DFT results

| Formula | Space group | Functional | Result |
|---|---|---|---|
| thallium lead copper fluoride Tl2PbCuF6 | P-1 | DFT (r2SCAN) | electron effective mass mn* (density of states) 11 m_0; effective conduction band density of states (300 K) 9.2e+20 cm^-3; separation between the lowest conduction band and the next one of the same spin 1.81 eV; hole effective mass mp* 3.6 m_0; m*_DOS,h 3.9 m_0; 300 K effective density of valence-band states NV 2e+20 cm^-3 |
| Y-Pt-Sn compound YPtSn | Pnma | DFT (r2SCAN) | color coordinate L* 71; CIELAB a* 2; CIELAB b* 3; CIELAB chroma C* 3 |
| Sr-Ir-Sn compound SrIr3Sn2 | P6/mmm | DFT (r2SCAN) | 5d-projected electron count per Ir site in the occupied bands 8.3; occupied Ir 5d band centre relative to EF -2.38 eV; 5s-projected electron count per Sn site in the occupied bands 1.4; occupied Sn 5s band centre relative to EF -8.46 eV; 5p-projected electron count per Sn site in the occupied bands 2.8; occupied Sn 5p band centre relative to EF -3.98 eV |
| vanadium molybdenum gallium carbide VMoGaC | P-6m2 | DFT (r2SCAN) | λ_dip (reflectance) 670 nm; R_min at the reflectivity dip 41 % |
| ScPt8 | I4/mmm | DFT (r2SCAN) | Pt–Pt nearest-neighbor distance 2.77 Å; minimum Sc–Pt interatomic distance 2.78 Å |
| Mg-Au-Ga compound MgAu4Ga | Cmmm | DFT (r2SCAN) | color coordinate L* 85; CIELAB a* 4; CIELAB b* 0.00; CIELAB chroma C* 4 |
| K4YU3S8 | R-3m | r2SCAN+rVV10 | volume per atom 26 A^3/atom |
| tantalum vanadium boride TaVB3 | Cmcm | DFT (r2SCAN) | average QTAIM atomic volume of Ta 10.9 Å³; average QTAIM atomic volume of V 9.2 Å³; average QTAIM atomic volume of B 8.5 Å³ |
| C2MnO6Tl | P-1 | r2SCAN+U | ΔE to next VB (same spin) 0.45 eV |
| La-Mg-Ga compound La3Mg2Ga4 | C2/m | DFT (r2SCAN) | absorptive part of the interband relative permittivity at 0.5 eV 52; absorptive part of the interband relative permittivity at 0.75 eV 30; absorptive part of the interband relative permittivity at 1 eV 22; absorptive part of the interband relative permittivity at 1.25 eV 23; absorptive part of the interband relative permittivity at 1.5 eV 24; absorptive part of the interband relative permittivity at 2 eV 22 |
| Ti5CuZn2 | I4/mmm | DFT (r2SCAN) | plasma energy 2.86 eV; rms band velocity at the Fermi level 2.80 ×10⁵ m/s; resistivity–mean free path product (ρλ) 18.9 ×10⁻¹⁶ Ω m²; min. plasma freq. 1.07 eV; plasma frequency along the direction where it is highest 3.42 eV; electrical resistivity times electron mean free path (ρ·λ) for transport along the best axis 13.6 ×10⁻¹⁶ Ω m² |
| Ni5GaBi | P4/mmm | DFT (r2SCAN) | absorptive part of the interband relative permittivity at 0.5 eV 72; absorptive part of the interband relative permittivity at 0.75 eV 106; absorptive part of the interband relative permittivity at 1 eV 67; absorptive part of the interband relative permittivity at 1.25 eV 52; absorptive part of the interband relative permittivity at 1.5 eV 34; absorptive part of the interband relative permittivity at 2 eV 19 |